First-principles data

niobium cobalt telluride NbCoTe2 [No. 156], ultrathin sheet, 1 monolayer by LDA (remark: doubtful) => electron affinity 4.74 eV
SrZrCu10 [Pmmm], neutral Cu vacancy (site 4 of 5), 24-atom cell, from the pure elements by r2SCAN+rVV10 => defect formation energy 0.92 eV
Pd6BC [P312] by WC => density of states within about 0.4 eV of the Fermi level 0.425 states/eV per atom
Ca2Pd4SnGe3 [P-4m2] by HSE06 => density of states within about 0.4 eV of the Fermi level 0.389 states/eV per atom
HfSiC2 [Pmc21], (010) surface, 18.6 Å film by r²SCAN => ionization potential 3.65 eV
tantalum niobium vanadium nitride Ta2NbVN4 [No. 187], boron replacing nitrogen (next to 3 Ta and 3 V), 1 of 16 replaced by r²SCAN => substitution energy 3.07 eV
Sc-Hf-Ir compound ScHfIr2 [No. 123], (1 1 0)-oriented surface, 4.4 Å thick film by HISS => work function 3.98 eV
GeS, indium replacing germanium in a sheet, 1 of 16 replaced by r²SCAN => lattice constant a 3.487 Å, height between the outermost atoms 1.483 Å, mean distance from the doped site to its 3 nearest neighbours 2.519 Å, change in area per atom 1.769 %
In2MnTeO8 [Cmmm], Mg substituting for In, 1 in 4 by r2SCAN+rVV10 => substitution energy -0.86 eV
Ti4C3O [No. 166], neutral titanium vacancy (next to 6 C), supercell size: 32 atoms, reference: pure elements by AM05 (remark: doubtful: it includes the strain energy of another functional's geometry) => defect formation energy 7.52 eV
HfNbCSn(11-20) slab [No. 164], 8.2 Å thick film by SG4 => density of states within about 0.2 eV of the Fermi level 0.564 states/eV per atom
Sr-Cu compound Sr2Cu [No. 62] by r2SCAN+SOC => density of states within about 0.4 eV of the Fermi level 0.795 states/eV per atom
Nb5Pd4Au [P4/mmm] by PET-OMAD-S (machine-learned potential) => energy of formation -0.29 eV per atom
gallium aluminum sulfide GaAlS3 [No. 62] by HISS => theoretical band gap 4.34 eV
Ta-Sn compound TaSn, film, in (001) orientation,, around 11 angstroms thick, outermost tin swapped out for gallium by PBEsol => work function 4.18 eV
L12 VPd3, cadmium replacing palladium, 1 of 24 replaced by HSE03 (remark: not the ground state) => density of states within about 0.4 eV of the Fermi level 0.405 states/eV per atom, spin polarisation near the Fermi level 26.44 %, largest spin moment on one atom 2.059 μB